DFT results

Ti2AlC MAX phase(0001) surface; r2SCAN meta-GGA (remark: on the Al side of (0001), next to Al); energy of H2O's fragments side by side in r2SCAN: -1.34 eV
intermetallic BaZn12(110) surface (space group I4/mmm); r2SCAN meta-GGA (remark: on the BaZn2 side of (110), O next to Ba, H to Ba and Zn); energy of H2O's fragments side by side in r2SCAN: -1.07 eV
intermetallic TiPdAu2(001) surface (space group Pmmn); r2SCAN meta-GGA (remark: on (001), O next to Ti, H to Au, Pd and Ti); energy of H2O's fragments side by side in r2SCAN: -0.88 eV
intermetallic Ti2TaTl(001) surface (space group P4/mmm); r2SCAN meta-GGA (remark: on the Ti side of (001), O next to Ti, H to Ta and Ti); energy of H2O's fragments side by side in r2SCAN: -2.92 eV